Crystal; Space group; System; Theory; Remark; Result; experiment
ordered Hg0.5Zn0.5Se0.5Te0.5; Pm; neutral Te monovacancy (V(Te)) (next to 3 Hg and 1 Zn), 24-atom simulation cell; HSE06; -; "calculated widest DOS gap near the Fermi level E_F 1.008 eV; calculated electronic gap between occupied and empty levels 1.008 eV"; -
Ag3PSe4; Pmn21; (100) surface, 15.7 Å film; PBEsol; -; surface formation energy 0.29 J/m2; -
GaS4SeTa4Te3; R3m; -; PET-MAD-S 1.6 (machine-learned potential); doubtful: the cell and its end members may not have kept one structure; mixing energy relative to Ta4GaTe4S4 and Ta4GaSe4S4 in the F-43m structure 5.425 meV atom⁻¹; -
CaNiCN; P4/nmm; B substituting for N, 1 in 8; LDA; -; DOS within ~0.4 eV of E_F 0.343 states/eV per atom; -
MoRh4; I4/m; (110) surface plane, d_slab = 4.3 Å; HSE12; doubtful: it includes the strain energy of another functional's geometry; surface formation energy 2.73 J/m2; -
ordered KTa0.5Nb0.5O3; I4mm; -; r²SCAN; -; "cell parameter a 5.639 Å; c 8.083 Å"; -
CaLu2O4; Fd-3m; neutral Lu monovacancy (V(Lu)), supercell size: 28 atoms, reference: pure elements; r²SCAN+rVV10; -; E_form 13.88 eV; -
Sc3Ru2Al; P4/mmm; (110) surface, 9.1 Å film; r²SCAN+SOC; -; surface formation energy 1.88 J/m2; -
ordered Hf0.5Zr0.5O2; Pc; (010) surface plane, d_slab = 15.1 Å; MACE-MPA-0 (machine-learned potential); -; surface formation energy 1.50 J/m2; -
Cu3Au-type Ir3Nb; -; -; v2-sregTM; -; DOS within ~0.4 eV of E_F 0.418 states/eV per atom; -
Au7Bi; Fm-3m; Bi-site Sn (Sn(Bi)), on 1 of 4 sublattice sites; r²SCAN; -; DOS within ~0.4 eV of E_F 0.319 states/eV per atom; -
Ag2BBaSe4; I-42m; (100) surface plane, d_slab = 17.0 Å; HSE06; -; calculated band gap 0.00 eV; -
AgAsS; Pnma; As-site Bi (Bi(As)), on 1 of 8 sublattice sites; PBEsol; -; substitution energy E_sub 0.12 eV; -
Ga3In4Sb7; Imm2; In-site Ti (Ti(In)) (site 1 of 4), on 1 of 8 sublattice sites; PBEsol; doubtful: the moment doesn't fit the electron count, so bands are partly filled on this k-mesh; "total spin magnetic moment of the cell 0.557 μ_B; maximum spin magnetic moment on a single atom 0.484 μ_B"; -
In3Np; Pm-3m; Np-site Y (Y(Np)), on 1 of 8 sublattice sites; r²SCAN; doubtful; substitution energy E_sub -2.35 eV; -
Pt2ScZn; P6_3/mmc; neutral Sc-on-Pt antisite (Sc(Pt)), supercell size: 32 atoms, reference: pure elements; r²SCAN+SOC; doubtful: it includes the strain energy of another functional's geometry; E_form 0.66 eV; -
ilmenite CdSnO3; R-3; neutral Cd vacancy, 40-atom cell; r²SCAN; -; "total spin magnetic moment of the cell 2 μ_B; maximum spin magnetic moment on a single atom 0.186 μ_B"; -
ordered ZnSe0.5Te0.5; P3m1; neutral Te-on-Se antisite (Te(Se)), 36-atom simulation cell; PBEsol; -; "calculated widest DOS gap near the Fermi level E_F 0.580 eV; calculated electronic gap between occupied and empty levels 0.580 eV"; undoped ZnSe0.5Te0.5 (alloy, F-43m): band gap 2.12 eV
Ba3Nb2O9Sc; P-3m1; neutral Nb monovacancy (V(Nb)), supercell size: 30 atoms, reference: pure elements; HSE06; doubtful: it includes the strain energy of another functional's geometry; E_form 13.84 eV; -
Pb2Sn2SeTe3; C2/m; -; HISS; -; calculated E_g (direct) 0.662 eV; -
AgGe3La2Zn4; C222; Ge-site Al (Al(Ge)) (4-fold site), on 1 of 9 sublattice sites; optB88-vdW; doubtful: it includes the strain energy of another functional's geometry; substitution energy E_sub -0.26 eV; -
As4Ca2Ni3Pd; P-4m2; neutral Ca monovacancy (V(Ca)), supercell size: 30 atoms, reference: pure elements; BEEF-vdW; doubtful: it includes the strain energy of another functional's geometry; E_form 3.19 eV; -
GaInScZr; P4mm; (110) surface plane, d_slab = 4.3 Å; r²SCAN; doubtful; DOS within ~0.2 eV of E_F 1.272 states/eV per atom; -
Mo2V7; C2/m; (001) surface plane, d_slab = 8.5 Å; r²SCAN+rVV10; -; electron work function 3.82 eV; -